First-principles data

HSE gives hexagonal Ni$_{5}$In [P-62m, hexagonal] (remark: doubtful) a mean atomic volume of 12 Å^3/atom.
GGA-PBEsol gives monoclinic InAl$_{4}$Sb$_{5}$ [Cm, monoclinic] (keeping the GaAl$_{4}$Sb$_{5}$ lattice) (remark: without LO-TO splitting) a highest optical phonon frequency at Γ of 327 cm⁻¹.
CAM-B3LYP predicts that orthorhombic Ag$_{2}$InF$_{5}$ [Immm, orthorhombic] has a calculated energy gap of 6.0 eV.
PET-OMat-S (machine-learned potential) gives Pt5GaP [P4/mmm] a ΔE$_{f}$ of -0.5 eV per atom.
rVV10 gives trigonal TiPtSe$_{3}$Te [P3m1, trigonal] (keeping the HfPtSe$_{3}$Te lattice) (remark: without LO-TO splitting) a highest optical phonon frequency at Γ of 237 cm⁻¹.
OFR2 gives InGa4AsP4 [R3m] (remark: doubtful: it includes the strain energy of another functional's geometry) a ΔE$_{f}$ of -0.4 eV per atom.
SG4 gives tetragonal Ti$_{2}$ZrVGe$_{2}$ [P-4m2, tetragonal] (-1% (001) biaxial strain) a mean atomic volume of 16 Å^3/atom.
LDA gives tetragonal silicon ditelluride (SiTe$_{2}$) [I-42d, tetragonal] (remark: doubtful: it relaxed to a cell whose proportions differ from the given one's by over 8%) a calculated E$_{g}$ (direct) of 0.979 eV.
r²SCAN gives tetragonal Ta$_{3}$W$_{2}$Co [P4/mmm, tetragonal] a mass per unit volume of 16.81 g/cm3, an average distance from each atom to its closest neighbor of 2.733 angstrom, a cell parameter a of 3.194 angstrom, a lattice constant c of 9.390 angstrom and a mean distance d$_{avg}$ of the 8 nearest atoms from the Co site of 2.701 angstrom.
LDA predicts that cubic SrYAl$_{4}$ [F-43m, cubic] has a mean atomic volume of 21 Å^3/atom.
r²SCAN gives tetragonal TaNbCo$_{4}$Al$_{6}$ [I4/mmm, tetragonal] a mass per unit volume of 7.151 g/cm3, an average distance from each atom to its closest neighbor of 2.510 angstrom, a cell parameter a of 4.007 angstrom, a lattice constant c of 19.42 angstrom, an average distance from Nb to its 12 nearest neighbors of 2.848 angstrom and an average distance from Ta to its 12 nearest neighbors of 2.848 angstrom.
r²SCAN predicts that tetragonal Lu$_{3}$GaAlN$_{5}$ [I4mm, tetragonal] (keeping the Sc$_{3}$GaAlN$_{5}$ lattice) (remark: without LO-TO splitting) has a highest optical phonon frequency at Γ of 857 cm⁻¹.